1. Mg2HfSnO6 [R3], neutral Hf-on-Sn antisite, 40-atom cell: rev-vdW-DF2 computed largest eigenvalue gap in the neighborhood of the Fermi level 4.138 eV, computed HOMO-LUMO energy gap ΔEHL 4.138 eV
2. IrPd2Te6 [P-31m, No. 162], neutral Pd vacancy defect, 27-atom cell, from the pure elements: HSE06 hybrid DFT (remark: doubtful: it includes the strain energy of another functional's geometry) E_form 1.74 eV